DFT results

## OsSi2 in No. 64, (110) surface plane
r2SCAN meta-GGA results
WF: 4.92 eV

## Ge2LaPt in No. 63, (131) surface plane
r2SCAN meta-GGA results
WF: 3.86 eV

## Ga5Zr3 in No. 63, (110) surface plane
r2SCAN meta-GGA results
WF: 4.18 eV

## Ga3Lu5 in No. 193, (21-31) surface plane
r2SCAN meta-GGA results
WF: 3.64 eV